Calculated properties

r2SCAN meta-GGA run on Ba6Au2Al (space group Fmmm) finished: formation energy from the elements = -0.41 eV per atom
MACE-MPA-0 (machine-learned potential) run on Ag3Ba2O6Sr (space group C2/m, No. 12) finished: formation energy from the elements = -1.56 eV per atom